Calculated properties

rMGGAC predicts that tetragonal Mo₂N (strained +1.2% in shear between [110] and [001]) has a theoretical E_gap of 0.00 eV. In the lab, unstrained Mo2N (phase not stated) shows a band gap of 0 eV (a metal, no gap).
rev-vdW-DF2 predicts that IF₅ (space group Cmc2₁, orthorhombic) (biaxial ε∥ = +3%, (001) plane) has an E_strain of 1.261 meV per atom and an average in-plane stress (tensile positive) of 0.387 GPa.
r²SCAN gives KScSe₂ (space group P3m1, trigonal) (remark: doubtful) a hole conductivity effective mass (directional harmonic mean) of 0.488 m0.
r²SCAN+rVV10 gives NiTa2Br12 (space group P-1) an atomic volume of 27.8 Å³/atom.